Calculated properties

Calculations on a (11-20)-oriented TaMo3C2N2 surface (P-6m2) (4.3 Å film) with r2SCAN yield an electronic density of states near the Fermi level (within about 0.2 eV) of 0.595 states/eV per atom.
Calculations on a (010)-oriented LaY3S6 surface (P21/m) (6.0 Å film) with HSE06 yield a CBM depth below vacuum of 3.41 eV.
Calculations on ordered FeIn1.5Ga0.5Se4 (C2) with PBEsol+DMFT yield a largest persistent d-electron local moment in the paramagnet of 3.308 μ_B and an instantaneous d-shell moment (maximum over sites) of 3.385 μ_B.
Calculations on a neutral In vacancy in Ni6In2N (P4/mmm) (36-atom cell, from the pure elements) with r2SCAN yield a ΔEf of 2.13 eV.